Calculated properties

We ran optB88-vdW//r2SCAN+rVV10 on tricarbonyl(trimethylenemethane)ruthenium adsorbed on a full inhibitor layer of butylphosphonic acid (bound by BuPO3H2 → PC4H10O3* + H*; 3.8 per nm²), less one molecule per cell, on bare C54-phase TiSi2(001) (1.57 nm² cell) (remark: not checked against measurements; the slab has a lower form) and found that its molecular adsorption energy (negative if bound) is -1.01 eV.
When pentakis(dimethylamido)tantalum adsorbed on a full inhibitor layer of bis(dimethylamino)dimethylsilane (bound by SiMe2(NMe2)2 → SiC4H12N* + C2H6N*; 1.3 per nm²) on clean (110) surface of tungsten (1.48 nm² cell) is calculated with r2SCAN+rVV10 (remark: not checked against measurements), the molecular adsorption energy (negative if bound) is -0.74 eV.